Simulation summary

A neutral Zn vacancy (V_Zn) in CdZn2STe2 in C222, no. 21 (pure-element reservoirs, 24-atom supercell) was studied in DFT-r2SCAN, where its formation energy equals 2.01 eV.

Within SevenNet-0 (machine-learned potential), neutral Mo on the Sn site (Mo_Sn) in MoSn2 in I4/mcm, no. 140 (Mo-rich limit, 24-atom supercell) is found to have a formation energy of 0.73 eV.

Within DFT-PBEsol, neutral Li on the Na site (Li_Na) in NaLi2AcP2 in P-3m1, no. 164 (pure-element reservoirs, 54-atom supercell) is found to have a formation energy of -0.39 eV.

A neutral Co vacancy (V_Co) (site 2 of 3) in FeCo5Ni12 in Cmmm, no. 65 (pure-element reservoirs, 36-atom supercell) was studied in DFT-PBEsol, where its formation energy equals 1.89 eV.

Within DFT-PBEsol, a neutral P vacancy (V_P) in CaRuFeP2 in I-4m2, no. 119 (pure-element reservoirs, 25-atom supercell) is found to have a formation energy of 4.54 eV.

Within DFT-PBEsol, a neutral Hg vacancy in EuHg in Pm-3m (32-atom cell, Hg-rich) is found to have a formation energy of 1.64 eV.

A neutral Y vacancy (V_Y) (next to 4 Bi and 2 Sb) in Y4SbBi3 in P2/c, no. 13 (pure-element reservoirs, 32-atom supercell) was studied in DFT-HSE06 (remark: doubtful: it includes the strain energy of another functional's geometry), where its formation energy equals 4.91 eV.

A neutral Ge vacancy (V_Ge) in CdZnGeO4 in I212121, no. 24 (pure-element reservoirs, 28-atom supercell) was studied in DFT-r2SCAN, where its formation energy equals 10.42 eV.

Within PET-OMat-S (machine-learned potential), a neutral S vacancy (V_S) in USAs in P4/nmm, no. 129 (pure-element reservoirs, 24-atom supercell) is found to have a formation energy of 4.24 eV.

A neutral Ga vacancy (V_Ga) (site 3 of 5) in Ba2CuGa7 in P4mm, no. 99 (pure-element reservoirs, 30-atom supercell) was studied in r2SCAN+SOC (remark: doubtful: it includes the strain energy of another functional's geometry), where its formation energy equals 1.46 eV.

A neutral Ge vacancy in Zr4NiGe in I422 (24-atom cell, from the pure elements) was studied in DFT (LDA) (remark: doubtful: it includes the strain energy of another functional's geometry), where its formation energy equals 3.87 eV.

Within DFT-PBEsol, neutral Hf on the Y site (Hf_Y) (site 1 of 2) in CaY2HfP4 in P2/m, no. 10 (pure-element reservoirs, 32-atom supercell) is found to have a formation energy of 1.02 eV.

Within DFT-r2SCAN, a neutral Nb vacancy (V_Nb) in Ta3Nb2 in I4/mmm, no. 139 (Nb-rich limit, 25-atom supercell) is found to have a formation energy of 3.40 eV.

Neutral S on the Se site (S_Se) (site 2 of 3) in Hf2Ta2S5Se3 in P3m1, no. 156 (pure-element reservoirs, 36-atom supercell) was studied in r2SCAN+D3(BJ), where its formation energy equals -0.60 eV.

A neutral As vacancy (V_As) in InGaAsSb in Pmn21, no. 31 (pure-element reservoirs, 32-atom supercell) was studied in DFT (LDA) (remark: doubtful: it includes the strain energy of another functional's geometry), where its formation energy equals 2.66 eV.

Neutral Cu on the Pt site (Cu_Pt) in Pt2CuIn in I4/mmm, no. 139 (pure-element reservoirs, 32-atom supercell) was studied in DFT-HSE06 (remark: doubtful: it includes the strain energy of another functional's geometry), where its formation energy equals 0.75 eV.

A neutral interstitial Li atom (Li_i) in titanium orthosilicate (TiSiO4) in F-43m, no. 216 (pure-element reservoirs, 24-atom supercell) was studied in DFT-r2SCAN, where its formation energy equals 1.09 eV.

Neutral Ag on the Al site (Ag_Al) (5-fold site) in BaAgAl3 in I4mm, no. 107 (pure-element reservoirs, 25-atom supercell) was studied in DFT-HSE06 (remark: doubtful: it includes the strain energy of another functional's geometry), where its formation energy equals 0.06 eV.

Within DFT-PBEsol, a neutral Zn vacancy (V_Zn) (site 1 of 3) in La2AgZn4Ge3 in P-4m2, no. 115 (pure-element reservoirs, 30-atom supercell) (remark: doubtful) is found to have a formation energy of 0.55 eV.

Neutral Cu on the S site (Cu_S) (next to 2 Cu, 1 Ga and 1 Mn) in CuMnGaS3 in P1, no. 1 (pure-element reservoirs, 36-atom supercell) was studied in PET-OMat-S+D3(BJ) (machine-learned potential), where its formation energy equals 3.77 eV.

Within r2SCAN+SOC, neutral Te on the Y site (Te_Y) (next to 3 Se and 3 Te) in Y8ZnTe4Se3 in R-3m, no. 166 (pure-element reservoirs, 32-atom supercell) (remark: doubtful: it includes the strain energy of another functional's geometry) is found to have a formation energy of 2.17 eV.

A neutral C vacancy (V_C) (next to 2 Hf, 1 Nb and 3 Ta) in HfTa4Nb2C7 in C2/m, no. 12 (pure-element reservoirs, 28-atom supercell) was studied in DFT-r2SCAN, where its formation energy equals 1.04 eV.

A neutral O vacancy (next to 4 Y) in Y2Ni2O7 in Fd-3m (44-atom cell, from the pure elements) was studied in optPBE-vdW (remark: doubtful: it includes the strain energy of another functional's geometry), where its formation energy equals 4.89 eV.

A neutral Zn vacancy (V_Zn) (site 2 of 4) in Mg3AgZn8 in P3m1, no. 156 (pure-element reservoirs, 36-atom supercell) was studied in LAK (remark: doubtful: it includes the strain energy of another functional's geometry), where its formation energy equals 0.35 eV.